Simulation summary

At the PBEsol level, In$_2$GaAlS$_6$ in R3 (R3 atomic arrangement with 50% mixed pairs) shows a volume per atom of 19.7 Å^3/atom.
According to AM05, Ca$_2$BiNbO$_6$ in Amm2 (remark: doubtful) has a reciprocal of the direction-averaged inverse hole effective mass of 1.814 mₑ.
According to GLLB-SC, InGa$_5$Al$_2$N$_8$ in I$\bar{4}$m2 ((001)-plane biaxial strain: +0.5%) has a reciprocal of the direction-averaged inverse hole effective mass of 0.543 mₑ.
According to PBEsol, YSc$_2$InN$_4$ in I$\bar{4}$m2 has a volume per atom of 12.3 Å^3/atom.
At the HSE06@PBE level, Tl$_2$InGaSe$_4$ in I$\bar{4}$2m (uniaxial strain ∥ [001]: +1.5%) shows a calculated E$_g$ (direct) of 1.210 eV.
According to LDA, a two-dimensional crystal of Nb$_2$MoWS$_8$ (biaxially strained in plane by -0.5%) has an E$_{vac}$ − E$_{VBM}$ of 6.18 eV.
At the PBEsol level, Sc$_2$In$_2$GaN$_5$ in R3m ((0001)-plane biaxial strain: +0.5%) shows a strain component in the direction normal to (0001) of -0.253 %.
At the PBEsol level, B4 magnesium monoxide (ε$_{biax}$ = +3% in the (11$\bar{2}$0) plane, all other strains zero) shows a calculated E$_g$ (direct) of 3.115 eV. Measurements on unstrained MgO (Fm-3m) find a band gap of 7.7 eV (direct, optical).